Simulation summary

| crystal | symmetry | system | functional | remark | result |
|---|---|---|---|---|---|
| MnFePtNi | Pmmm | +2.4% uniaxial deformation along [100] | DFT-PBE | - | DOS near E_F (about ±0.2 eV) 1.126 states/eV per atom; near-E_F spin polarization -33.48 %; largest on-site spin moment 3.299 μ_B; elastic strain energy 3.337 meV atom⁻¹; σ (uniaxial, tension positive) 3.534 GPa |
| Sn2Pb3Si3 | R3m | - | SCAN | - | DOS near E_F (about ±0.2 eV) 0.106 states/eV per atom |
| LaAu3SiAl | P2/m | -4.5% uniaxial strain along [100], other dimensions held | r2SCAN+D4 | - | DOS near E_F (about ±0.2 eV) 0.341 states/eV per atom |
| TiTaSi2 | Immm | - | DFT-PBE | - | DOS near E_F (about ±0.2 eV) 0.477 states/eV per atom; average Fermi velocity 5.530 10⁵ m/s |
| Li2AgGe | Fm-3m | - | DFT-PBEsol | - | DOS near E_F (about ±0.2 eV) 0.293 states/eV per atom; average Fermi velocity 10.09 10⁵ m/s; G_Hill 18.18 GPa; aggregate Young's modulus Y (VRH) 48.94 GPa; single-crystal elastic constant C11 55.18 GPa; single-crystal elastic constant C12 51.92 GPa |
| Ga5PSb4 | P4/mmm | at 6 GPa | rev-vdW-DF2 | doubtful | DOS near E_F (about ±0.2 eV) 0.447 states/eV per atom |
| Fe5CoNi4 | P2/m | +0.5% (001) biaxial strain | DFT-PBEsol | - | DOS near E_F (about ±0.2 eV) 0.793 states/eV per atom; near-E_F spin polarization -33.53 %; largest on-site spin moment 2.533 μ_B; elastic strain energy 0.799 meV atom⁻¹; half-trace of the in-plane stress tensor (compression negative) 2.195 GPa |
| InBAsSb | Pmm2 | at 4.5 GPa | DFT-r2SCAN | - | DOS near E_F (about ±0.2 eV) 0.306 states/eV per atom; average Fermi velocity 7.922 10⁵ m/s |